{"compound": "β-BeI2", "method": "HSEsol", "computed smallest valence-to-conduction band separation at the same k-point [eV]": 5.01}